Computed values

## cubic Cr₆ZnSi (Pm3̄)
r²SCAN results
net magnetic moment μ: 0.0 Bohr magnetons per atom

## Zr2ZnGa7 (Pmmm)
PBE results
net magnetic moment μ: 0.0 Bohr magnetons per atom

## rhombohedral PbBi₂S₄ (R3̄m)
r²SCAN+rVV10 results
density: 6.84 g cm⁻³
decomposition energy (negative if stable): 27 meV/atom
cohesion energy: 3.42 eV atom⁻¹
experimental value: PbBi2S4 (galenabismuthite, Pnma): density 7.04 g/cm³ (298 K, specific gravity)

## Ag2GeS3 (Cmc21)
PBE results
net magnetic moment μ: 0.0 Bohr magnetons per atom

## orthorhombic Fe₂WO₆ (Pbcn)
r²SCAN+U+rVV10 results
net magnetic moment μ: 0.0 Bohr magnetons per atom

## trigonal NiMn₃S₆ (P3̄1c)
r²SCAN results
calculated band gap Eg: 0.0 eV

## tetragonal Tl₂HgTiSe₄ (I4̄2m)
HSE06 results
calculated band gap Eg: 1.6 eV

## triclinic ordered Mg₀.₅Zn₀.₅TiO₃ (P1̄)
r²SCAN results
net magnetic moment μ: 0.0 Bohr magnetons per atom

## tetragonal potassium tetrachlorochromate(II) (P4/mmm)
r²SCAN+U results
maximum atomic magnetic moment μ_max: 3.36 μB
magnetization: 0.00 T
energy of the lowest non-ferromagnetic order relative to the ferromagnetic state: -23 meV per magnetic atom

## Ni5Sb2 (C2/m)
r²SCAN results
density: 9.58 g cm⁻³
decomposition energy (negative if stable): 21 meV/atom
cohesion energy: 4.18 eV atom⁻¹
DOS at EF: 0.73 per eV per atom

## tetragonal SrCrO₂ (P4/mmm)
r²SCAN+U results
maximum atomic magnetic moment μ_max: 2.82 μB
magnetization: 0.00 T
energy of the lowest non-ferromagnetic order relative to the ferromagnetic state: -265 meV per magnetic atom

## trigonal ordered Zr₁.₅Ti₁.₅BS₂ (P3m1)
r²SCAN results
net magnetic moment μ: 0.0 Bohr magnetons per atom

## orthorhombic BaCuScS₃ (Cmcm)
HSE06 results
E_f: -1.8 eV atom⁻¹

## HgSi2H6 (P21/c)
r²SCAN+D4 results
density: 3.35 g cm⁻³
decomposition energy (negative if stable): 65 meV/atom

## EuGa2H8 (I-4)
r²SCAN results
average volume per atom: 13 Å3/atom

## rhombohedral potassium lithium sulphate (R3)
HSE06 results
E_f: -2.0 eV atom⁻¹